[r2SCAN ΔSCF on r2SCAN+rVV10 geometries] HfO₂(1̄11) (monoclinic, hydroxylated, 2.3 terminal OH + 2.3 bridging OH + 2.3 H₂O per nm²), C atom (bonded to H, N and C; one of 2 alike) of intact adsorbed pyridine, 0.76 nm⁻² coverage (remark: not checked against measurements): C 1s core-level shift relative to the C bonded to H, N and C in gas-phase pyridine = -0.28 eV, initial-state part of the C 1s shift (relative to C bonded to H, N and C in gaseous pyridine) = 0.99 eV, final-state (screening) part of the C 1s shift (relative to C bonded to H, N and C in gaseous pyridine) = -1.27 eV
[RPBE ΔSCF on r2SCAN+rVV10 geometries] O-precovered Ru(0001) (0.25 ML, hcp sites, 2×2), C atom (bonded to 2 H and 2 C; one of 2 alike) of intact adsorbed BuOH, 0.99 nm⁻² coverage (remark: not checked against measurements; the hole is probably overscreened in this small cell): core-level C 1s binding-energy shift (relative to C bonded to 2 H and 2 C in gaseous BuOH, a mean over 2 such atoms, after adding the adsorbate-free surface's work function) = -0.67 eV